Simulation summary

| crystal | case | theory | remark | result |
|---|---|---|---|---|
| α-cristobalite SiO2(101) with 4.9 NH2 per nm² | etch step (*O)3Si(NH2) + HCl(g) → (*O)3SiCl + NH3(g) (HCl replacing NH2), 1.63 nm² slab model | RPBE//r2SCAN+rVV10 | r2SCAN+rVV10 missed its lab check on barriers; a higher saddle may lie on the way; a lower path may exist; the saddle covers only a later part of the step; the saddle covers only part of the step; the surface is metastable, as it has a lower form | energy barrier for the back reaction from the adsorbed product complex 1.23 eV |
| hollow-site C adatom dangling bond backed by three Si near the SiO2/4H-SiC interface on the polar faces (model 3) | 0.5 Å into the amorphous SiO2 from interface 1, the Si face, (0001), of 4H-SiC against SiO2, total charge 0, reaction: C• + H2 → C-H + H | RPBE | one path at one site in one model; the products have a lower arrangement; no saddle lies above both ends; the same calculation in HSE06 missed its lab check | backward barrier 0.27 eV |
| O vacancy adjacent to the Si(001)/SiO2 interface in model 3 | 5.7 Å into the amorphous SiO2 from interface 1, total charge 0, reaction: Si-Si + NH3 → Si-NH2 + H-Si | r2SCAN | one path at one site in one model; an end point may not be fully relaxed; may include a change elsewhere in the stack; more than one step, with one saddle converged; not checked against measurements | backward barrier 2.25 eV |
| Ge(100)-(2×1), with one H on each dimer atom | etch step (*Ge)2GeI2 + I(g) → (*Ge)GeI3 + *Ge• (I• breaking the Ge-Ge back bond; once the site has reacted with 1 HI), 1.28 nm² cell | HSE06-D3(BJ)//r2SCAN+rVV10 with a ωB97M-V cluster correction | r2SCAN+rVV10 missed its lab check on barriers; a structure isn't fully relaxed; its electronic state is in doubt; semilocal DFT tends to lower or remove radicals' barriers; the saddle may be that of another motion | barrier height for the reverse reaction 0.27 eV |
| amorphous Si3N4 with 4.3 F and 4.3 NH per nm² | etch step (*N)2SiF2 + Cl(g) → (*N)SiClF2 + *N• (Cl• breaking the Si-N back bond, from the Si side; once the site has reacted with 1 HF), at a site where one Si atom starts bonded to F at 1.58, F at 1.58, N at 1.73, N at 1.74 Å, 1.16 nm² cell | HSE06-D3(BJ)//r2SCAN+rVV10 | this method missed its lab check on barriers; a barrierless path may exist; a higher saddle may lie on the way; a lower path may exist; any barrier to the etchant's arrival is left out; its edge-sharing tetrahedra may be unusually reactive; one patch of a glass that a learned potential made; one site of one small amorphous model; semilocal DFT tends to lower or remove radicals' barriers; the product is barely a minimum; the saddle covers only a later part of the step; the saddle covers only part of the step; the surface is metastable, as it has a lower form | barrier height for the reverse reaction 0.00 eV |